Computed values

Q: What does r2SCAN+rVV10 give for a vacancy of Mo beside O on Se's site in free-standing monolayer 2H-MoSe2 (remark: not checked against measurements)?
A: The formation energy when neutral (from O2 gas, bcc Mo and solid Se) is 4.24 eV.

Task: estimate the rev-vdW-DF2 result for F replacing one S atom in isolated 1L pentagonal PdS2 (remark: a lower bound, as the guest's own compounds aren't counted; not checked against measurements).
Answer: neutral defect formation energy (S-rich, F from F2 gas) -0.62 eV and neutral defect formation energy (Pd-rich, F from F2 gas) -0.91 eV

Q: What does HSE06 give for a single Au atom adsorbed on a free-standing 2H-WSe2 monolayer at +4% biaxial strain (remark: not checked against measurements)?
A: The formation energy for charge state q = 0, with μ_Au from face-centered cubic Au is 2.48 eV.

Task: estimate the rev-vdW-DF2 result for interstitial H inside the layer of free-standing monolayer GaSe (remark: its spin or shape changed in this method; not checked against measurements).
Answer: E_form (neutral, from H2 gas) 1.55 eV